diiron trioxide in C2
functional: r²SCAN+U
calculated least direct gap: 2.25 eV
experiment: Fe2O3 (corundum, R-3c): smallest direct gap 2.58 eV (photoelectrochemical spectral response)

Mg2FeH5 in I4/mmm
functional: hybrid DFT (HSE06)
calculated least direct gap: 2.30 eV

CuLiS in P4/nmm
functional: hybrid DFT (HSE06)
calculated least direct gap: 2.56 eV

CuRhO5P in C2/c
functional: r²SCANh
calculated least direct gap: 2.42 eV
density: 5.36 g/cm³